Simulation summary

We ran anisotropic Eliashberg theory in r2SCAN on V3C2 (R-3m, No. 166) (spin-orbit: if heavy) and found that its superconducting temperature by anisotropic Eliashberg theory in r2SCAN, with any correction for spin-orbit coupling is 0.1 K.
We ran r2SCAN on α-BaZn2As2 (Pnma) and found that its lattice thermal conductivity along a at 300 K by the Boltzmann equation in r2SCAN is 1.73 W/(m K), its lattice thermal conductivity along b at 300 K by the Boltzmann equation in r2SCAN is 2.95 W/(m K), its lattice thermal conductivity along c at 300 K by the Boltzmann equation in r2SCAN is 1.93 W/(m K), its free path beyond which half of the heat is carried at 300 K by the Boltzmann equation in r2SCAN is 25.3 nm, its mean lattice thermal conductivity with one isotope of each element at 300 K by the Boltzmann equation in r2SCAN is 2.22 W/(m K) and its share of the heat-carrying phonons' scattering that is by four-phonon collisions at 300 K by the Boltzmann equation in r2SCAN is 6.0 %.
When MgFe6Ge6 (P6/mmm, No. 191) is calculated with r2SCAN, with independent particles, the film's extinction coefficient k at 365 nm is 2.78 and the film's refractive index n at 365 nm is 3.33.
When MgCdSi2P4 (I-4, No. 82) is calculated with r2SCAN+rVV10, the density is 3.15 g/cm³, the energy above competing phases is -2 meV/atom and the cohesive energy is 3.77 eV/atom.